DFT results

When the reaction WCl5 → WCl4* + Cl* at a full inhibitor layer of butanethiol (bound by BuSH → C4H9S* + ½ H2; 5.6 per nm²) on bare TiN(100) (1.78 nm² cell, gas at 10 Pa) is calculated with transition-state theory on rev-vdW-DF2//r²SCAN+rVV10 (remark: not checked against measurements; from a constrained structure, not a true saddle; the inhibitors move aside, over an unknown barrier; the reference layer relaxed to a lower form; the top is only an upper limit; the top may be a constrained point on the way into the layer; with estimated vibrations), the log10 k_fwd (k_fwd in s⁻¹, adsorbed reactant) at 400 °C is -9.7.
When the reaction Ru(EtCp)2 → C14H17Ru* + H* (by C-H scission, on the surface's metal atoms; Ru(EtCp)2 = bis(ethylcyclopentadienyl)ruthenium) at a full inhibitor layer of (dimethylamino)trimethylsilane (bound by SiMe3(NMe2) → SiC3H9* + C2H6N*; 1.1 per nm²) on ruthenium (0001) surface with an ordered (2×2) oxygen adlayer in hcp hollows at 1/4 monolayer coverage (1.76 nm² surface unit cell) is calculated with r²SCAN+rVV10 (remark: the inhibitors move aside, over an unknown barrier), the TS bond length of the reacting C–H pair is 1.40 angstrom, the TS bond length of the reacting H–Ru pair is 1.71 angstrom and the TS bond length of the reacting C–Ru pair is 2.13 angstrom.
When the reaction F* + MoOCl4 → Cl* + MoOFCl3 on amorphous SiO2 surface with 4.1 F atoms per nm² (1.45 nm² surface unit cell) is calculated with r²SCAN+rVV10 (remark: one patch of a glass that a learned potential made; the slab has a lower form), the dTS(Mo–F) of the bond formed in the reaction is 2.00 angstrom, the dTS(Cl–Si) of the bond formed in the reaction is 2.12 angstrom, the F–Si separation at the saddle point for the bond that breaks is 2.16 angstrom, the Mo–Cl separation at the saddle point for the bond that breaks is 2.76 angstrom, the TS imaginary frequency (lower bound) is 88 cm-1 and the zero-point energy of the transition state less that of the separated reactants is 0.00 eV.
We ran transition-state theory on rev-vdW-DF2//r²SCAN+rVV10 on the reaction O-H* + Ru(dmbd)(CO)3 → O-Ru(CO)3(dmbd·H)* (Ru(dmbd)(CO)3 = tricarbonyl(2,3-dimethylbutadiene)ruthenium) on hydroxyl-covered (-111) face of monoclinic-phase HfO2 with 2.3 singly coordinated and 2.3 bridging OH species per nm² (10 Pa gas pressure, 1.31 nm² cell) (remark: this method missed its lab check on sticking probabilities; a lower path may exist; the product can fall back, so it assumes a further step that takes 1 s; with estimated vibrations) and found that its log10 of the site-normalized net reaction rate in s⁻¹ at 150 °C, with competing channels neglected is -15.3, its log10 of the site-normalized net reaction rate in s⁻¹ at 250 °C, with competing channels neglected is -15.3, its log10 of the site-normalized net reaction rate in s⁻¹ at 350 °C, with competing channels neglected is -15.4 and its log10 of the site-normalized net reaction rate in s⁻¹ at 450 °C, with competing channels neglected is -15.5.